Task: estimate the SevenNet-l3i5 (machine-learned potential) result for RuCoNi (I4mm).
Answer: minimum optical phonon frequency ω_min at the Γ point (imaginary modes negative) 137.4 cm^-1

Q: What does SevenNet-l3i5 (machine-learned potential) give for InGaZnO4 (IGZO) (R3m) (ε_biax = -1.2% in the (0001) plane)?
A: The minimum optical phonon frequency ω_min at the Γ point (imaginary modes negative) is 83.51 cm^-1.

Task: estimate the MACE-MPA-0 (machine-learned potential) result for Mg2SSe (P4/mmm) (+0.75% [110] uniaxial strain).
Answer: minimum optical phonon frequency ω_min at the Γ point (imaginary modes negative) 84.74 cm^-1

Q: What does SevenNet-0 (machine-learned potential) give for Pb2SrF6 (I4/mmm)?
A: The minimum optical phonon frequency ω_min at the Γ point (imaginary modes negative) is -99.46 cm^-1.

Task: estimate the GGA-PBEsol result for MgZnO2 (P3m1) (ε_biax = +2% in the (11-20) plane).
Answer: minimum optical phonon frequency ω_min at the Γ point (imaginary modes negative) 127.5 cm^-1 and direction-averaged optical dielectric constant 3.840

Task: estimate the PET-MAD-S 1.6 (machine-learned potential) result for Pb2Au (I4/mcm).
Answer: minimum optical phonon frequency ω_min at the Γ point (imaginary modes negative) 24.71 cm^-1

Task: estimate the LDA result for PbMgSSe (P4/mmm) (remark: doubtful).
Answer: minimum optical phonon frequency ω_min at the Γ point (imaginary modes negative) 60.81 cm^-1

Task: estimate the LDA result for wurtzite boron phosphide (P6_3mc) (ε_biax = -0.5% in the (0001) plane).
Answer: minimum optical phonon frequency ω_min at the Γ point (imaginary modes negative) 218.5 cm^-1

Task: estimate the optB88-vdW result for ReSSe (P-6m2).
Answer: minimum optical phonon frequency ω_min at the Γ point (imaginary modes negative) 27.91 cm^-1

Task: estimate the MACE-MPA-0 (machine-learned potential) result for Sr2ScTaO6 (C2/c).
Answer: minimum optical phonon frequency ω_min at the Γ point (imaginary modes negative) -67.15 cm^-1

Q: What does PET-OMAD-S (machine-learned potential) give for Sn2GeS3 (P-3m1)?
A: The minimum optical phonon frequency ω_min at the Γ point (imaginary modes negative) is -45.68 cm^-1.

Task: estimate the GGA-PBEsol result for RePdAgIn (F-43m) (at the lattice parameters of MnPdAgIn).
Answer: minimum optical phonon frequency ω_min at the Γ point (imaginary modes negative) 108.0 cm^-1

Q: What does PET-OMat-S (machine-learned potential) give for RbCuCrN2 (P-4m2)?
A: The minimum optical phonon frequency ω_min at the Γ point (imaginary modes negative) is 55.69 cm^-1.

Q: What does EAM (force field) give for TiMo (Cmmm) (-0.5% [010] uniaxial strain) (remark: doubtful: it relaxed to a cell whose proportions differ from the given one's by over 8%)?
A: The minimum optical phonon frequency ω_min at the Γ point (imaginary modes negative) is 118.0 cm^-1.

Q: What does PET-OMat-S (machine-learned potential) give for NbCoNiAl (P4mm)?
A: The minimum optical phonon frequency ω_min at the Γ point (imaginary modes negative) is 153.4 cm^-1.

Task: estimate the PET-OMat-S (machine-learned potential) result for Ti2SiGe (P2/m) (-3.6% [100] uniaxial strain).
Answer: minimum optical phonon frequency ω_min at the Γ point (imaginary modes negative) 96.36 cm^-1

Task: estimate the GGA-PBEsol result for cubic BaTiO3 (Pm-3m) (-1.5% biaxial strain in the (001) plane).
Answer: minimum optical phonon frequency ω_min at the Γ point (imaginary modes negative) -231.4 cm^-1

Task: estimate the PBE+D3(BJ) result for ZnSiSb2 (R3m) (remark: doubtful: differences from other cells or methods may come from unequal k-meshes, smearings or other settings).
Answer: minimum optical phonon frequency ω_min at the Γ point (imaginary modes negative) 40.95 cm^-1

Task: estimate the GGA-PBE result for β-tin nitride.
Answer: minimum optical phonon frequency ω_min at the Γ point (imaginary modes negative) 56.43 cm^-1

Task: estimate the MACE-MPA-0 (machine-learned potential) result for B2 NiAl (Pm-3m) (-0.5% biaxial strain in the (001) plane).
Answer: minimum optical phonon frequency ω_min at the Γ point (imaginary modes negative) 276.6 cm^-1

Task: estimate the PET-MAD-S 1.6 (machine-learned potential) result for Zr2CN (P4/mmm).
Answer: minimum optical phonon frequency ω_min at the Γ point (imaginary modes negative) 189.6 cm^-1

Task: estimate the GGA-PBE result for NbAl2 (I4/mmm) (external pressure of 9 GPa).
Answer: minimum optical phonon frequency ω_min at the Γ point (imaginary modes negative) 238.1 cm^-1

Q: What does GGA-PBEsol give for AgLuS2 (R-3m)?
A: The minimum optical phonon frequency ω_min at the Γ point (imaginary modes negative) is 41.87 cm^-1, the direction-averaged optical dielectric constant is 8.418, the polarization-averaged long-wavelength refractive index is 2.901 and the birefringence Δn (ne − no) is -0.172.

Task: estimate the GGA-PBEsol result for GaAlSb2 (R3m) (ε_biax = +2.4% in the (0001) plane).
Answer: minimum optical phonon frequency ω_min at the Γ point (imaginary modes negative) 43.33 cm^-1

Q: What does GGA-PBEsol give for zinc aluminate spinel?
A: The minimum optical phonon frequency ω_min at the Γ point (imaginary modes negative) is 188.9 cm^-1.

Q: What does SevenNet-l3i5+D3(BJ) (machine-learned potential) give for HfZrI4Cl4 (P2)?
A: The minimum optical phonon frequency ω_min at the Γ point (imaginary modes negative) is 23.43 cm^-1.

Q: What does PET-OMat-S (machine-learned potential) give for Ni4GeSi3 (R3)?
A: The minimum optical phonon frequency ω_min at the Γ point (imaginary modes negative) is 105.3 cm^-1.

Task: estimate the MACE-MPA-0+D3(BJ) (machine-learned potential) result for Li8SnO6 (octalithium stannate) (P6_3cm).
Answer: minimum optical phonon frequency ω_min at the Γ point (imaginary modes negative) 94.91 cm^-1

Task: estimate the PET-MAD-S 1.6 (machine-learned potential) result for hexagonal diamond tin (P6_3/mmc).
Answer: minimum optical phonon frequency ω_min at the Γ point (imaginary modes negative) 35.20 cm^-1

Q: What does PET-OMat-S (machine-learned potential) give for ScMoN3 (P4mm)?
A: The minimum optical phonon frequency ω_min at the Γ point (imaginary modes negative) is -100.6 cm^-1.

Q: What does GFN1-xTB (tight binding) give for 2H-SiGe (under biaxial strain of +3.6% in the (0001) plane, other dimensions fixed)?
A: The minimum optical phonon frequency ω_min at the Γ point (imaginary modes negative) is 67.11 cm^-1.

Q: What does r²SCAN give for YAl3 (yttrium trialuminide) (Fm-3m)?
A: The minimum optical phonon frequency ω_min at the Γ point (imaginary modes negative) is 158.3 cm^-1.